transition-state theory on r2SCAN+rVV10 gives Mo(CO)6 adsorbed on a full inhibitor layer of aniline (bound by aniline → C6H6N* + ½ H2; 4.5 per nm²), less one molecule per cell, on pristine TiN(100) (1.78 nm² cell) (remark: not checked against measurements; its electronic state is in doubt; with estimated vibrations) an Arrhenius E$_{des}$ for intact molecular desorption at 250 °C of 0.52 eV, a log10 A (s⁻¹), molecular desorption, 250 °C of 16.4, a log10 of the molecular desorption rate constant in s⁻¹ at 150 °C of 10.1, a log10 of the molecular desorption rate constant in s⁻¹ at 250 °C of 11.4 and a log10 of the molecular desorption rate constant in s⁻¹ at 350 °C of 12.2.

transition-state theory on optB88-vdW//r2SCAN+rVV10 gives tricarbonyl(2,3-dimethylbutadiene)ruthenium adsorbed on HfO$_2$ (amorphous, 6.7 surface F per nm²) (1.19 nm² cell) (remark: not checked against measurements; one patch of a glass that a learned potential made; the slab has a lower form) an Arrhenius E$_{des}$ for intact molecular desorption at 250 °C of 1.10 eV, a log10 of the molecular desorption rate constant in s⁻¹ at 150 °C of 5.7, a log10 of the molecular desorption rate constant in s⁻¹ at 250 °C of 8.3, a log10 of the molecular desorption rate constant in s⁻¹ at 350 °C of 10.0 and a log10 of the molecular desorption rate constant in s⁻¹ at 450 °C of 11.2.

transition-state theory on optB88-vdW//r2SCAN+rVV10 predicts that RuO4 adsorbed on a full inhibitor layer of 1-octanethiol (bound by OctSH → C8H17S* + ½ H2; 5.7 per nm²) on bare Ru(0001) (1.57 nm² cell) (remark: not checked against measurements; it binds more strongly between the inhibitors; the adsorbed precursor is ionized, so this holds only at about one per cell; with estimated vibrations) has an Arrhenius E$_{des}$ for intact molecular desorption at 250 °C of 0.67 eV, a log10 of the molecular desorption rate constant in s⁻¹ at 150 °C of 7.4, a log10 of the molecular desorption rate constant in s⁻¹ at 250 °C of 9.0 and a log10 of the molecular desorption rate constant in s⁻¹ at 350 °C of 10.0.

transition-state theory on r2SCAN+rVV10 gives MoCl5 adsorbed on a full inhibitor layer of aniline (bound by aniline → C6H6N* + H*; 3.6 per nm²), less one molecule per cell, on clean (111) face of CoSi$_2$ exposing a Si-Co-Si triple layer (1.10 nm² cell) (remark: not checked against measurements; with estimated vibrations) an Arrhenius E$_{des}$ for intact molecular desorption at 400 °C of 2.44 eV, a log10 A (s⁻¹), molecular desorption, 400 °C of 18.9, a log10 of the molecular desorption rate constant in s⁻¹ at 250 °C of -4.7, a log10 of the molecular desorption rate constant in s⁻¹ at 400 °C of 0.6 and a log10 of the molecular desorption rate constant in s⁻¹ at 550 °C of 3.9.

transition-state theory on ωB97M-V//r2SCAN+rVV10 gives H2 adsorbed on AlN(0001), with NH2 on three in four of the top Al atoms and NH3 on the rest, carrying the product of Mo(cht)(CO)3 → Mo(cht)(CO)2* + CO (1.00 nm² cell) (remark: not checked against measurements; the polar slab has an unscreened field) an Arrhenius E$_{des}$ for intact molecular desorption at 250 °C of 0.01 eV, a log10 of the molecular desorption rate constant in s⁻¹ at 150 °C of 12.2, a log10 of the molecular desorption rate constant in s⁻¹ at 250 °C of 12.3, a log10 of the molecular desorption rate constant in s⁻¹ at 350 °C of 12.3 and a log10 of the molecular desorption rate constant in s⁻¹ at 450 °C of 12.3.

transition-state theory on rev-vdW-DF2//r2SCAN+rVV10 gives MoCl5 adsorbed on OH- and H-passivated Si(100)-(2×1) with one of each on every dimer and the OH groups lined up on a single side of the row (1.18 nm² cell) (remark: not checked against measurements; a lower, reacted state exists; includes a surface proton's move) an Arrhenius E$_{des}$ for intact molecular desorption at 250 °C of 1.52 eV, a log10 of the molecular desorption rate constant in s⁻¹ at 150 °C of 1.0, a log10 of the molecular desorption rate constant in s⁻¹ at 250 °C of 4.5, a log10 of the molecular desorption rate constant in s⁻¹ at 350 °C of 6.9 and a log10 of the molecular desorption rate constant in s⁻¹ at 450 °C of 8.5.

transition-state theory on HSE06-D3(BJ)//r2SCAN+rVV10 predicts that Co(CO)3(NO) adsorbed on a full inhibitor layer of (dimethylamino)trimethylsilane (bound by SiMe3(NMe2) + H* → SiC3H9* + C2H7N; 2.8 per nm²), less one molecule per cell, on a-SiO$_2$ (4.1 OH/nm²) (1.45 nm² cell) (remark: not checked against measurements; its electronic state is in doubt; one patch of a glass that a learned potential made; the slab has a lower form; with estimated vibrations) has an Arrhenius E$_{des}$ for intact molecular desorption at 250 °C of 0.44 eV, a log10 of the molecular desorption rate constant in s⁻¹ at 150 °C of 11.5 and a log10 of the molecular desorption rate constant in s⁻¹ at 250 °C of 12.5.

transition-state theory on r2SCAN+rVV10 gives Mo(CO)6 adsorbed on a full inhibitor layer of butyltrihydroxysilane (bound by Si(nBu)(OH)3 → SiC4H11O3* + ½ H2; 5.2 per nm²), less one molecule per cell, on bare Mo(110) (1.54 nm² cell) (remark: not checked against measurements; the reference layer relaxed to a lower form; with estimated vibrations) an Arrhenius E$_{des}$ for intact molecular desorption at 250 °C of 0.35 eV, a log10 A (s⁻¹), molecular desorption, 250 °C of 16.4, a log10 of the molecular desorption rate constant in s⁻¹ at 150 °C of 12.2 and a log10 of the molecular desorption rate constant in s⁻¹ at 250 °C of 13.0.